Simulation summary

the HfNBr/InSe vdW heterojunction was studied in r2SCAN+rVV10 with HSE06 band edges, where its electron barrier from InSe into HfNBr equals 0.00810 eV. Within r2SCAN+rVV10 with HSE06 band edges, Ba5Ta4O15(0001) [P-3m1] with an Al(111) [Fm-3m] overlayer, coincidence cell 2 (remark: this method failed a lab check: a barrier's change between two metals on one substrate) is found to have an n-type Schottky barrier of 0.835 eV and a p-type Schottky barrier of 3.51 eV. Within r2SCAN+rVV10, Cd(0001) on ZrSiO4(101) (zircon structure) is found to have a vertical distance across the interface of 2.52 angstrom. the MgMoN2(0001) [P6_3/mmc]/MoSe2(0001) [P6_3/mmc] heterojunction was studied in r2SCAN+rVV10 with HSE06 band edges, where its hole barrier from MgMoN2 into MoSe2 equals 1.11 eV and its electron barrier from MoSe2 into MgMoN2 equals 0.988 eV. the CeO2(111) [Fm-3m]/MgPSe3(0001) [R-3] heterojunction was studied in r2SCAN+rVV10 with HSE06 band edges, where its hole barrier from CeO2 into MgPSe3 equals -0.430 eV and its electron barrier from MgPSe3 into CeO2 equals 0.0460 eV. Bi3CuTi2Zr3 (space group No. 193) was studied in r2SCAN+rVV10, where its bulk modulus equals 112 GPa. Within r2SCAN+rVV10, a film of ZrS(001) [P4/nmm] on InAs(110) [F-43m] (remark: this method failed a lab check: work of separation) is found to have an ideal work of separation of 0.652 J/m². CaCN2(01-12) [R-3m] with a Ta2N(10-10) [P-31m] overlayer was studied in r2SCAN+rVV10 with HSE06 band edges (remark: this method failed a lab check: a barrier's change between two metals on one substrate), where its n-type Schottky barrier equals 1.89 eV and its p-type Schottky barrier equals 2.96 eV. P4/mbm Nb3Si2(100) on R-3m KTbS2(0001) was studied in r2SCAN+rVV10 with HSE06 band edges (remark: this method failed a lab check: a barrier's change between two metals on one substrate; 4f levels left out), where its n-type Schottky barrier equals 0.505 eV and its p-type Schottky barrier equals 2.64 eV. Within r2SCAN+rVV10, a film of Mo2N(001) [I4_1/amd] on Mo5Si3(100) [I4/mcm] is found to have an ideal work of separation of 3.94 J/m², a shortest interfacial contact distance of 2.12 angstrom and a work function difference (Mo2N minus Mo5Si3) of -0.613 eV. a film of PbSe(100) [Fm-3m] on SrTiN2(001) [P4/nmm] was studied in r2SCAN+rVV10, where its ideal work of separation equals 0.611 J/m², its shortest interfacial contact distance equals 2.40 angstrom and its interface dipole potential step ΔV equals 1.31 eV. a Fe(110) coating on TaN(001) (rock salt structure) was studied in r2SCAN+rVV10, where its vertical distance across the interface equals 2.11 angstrom.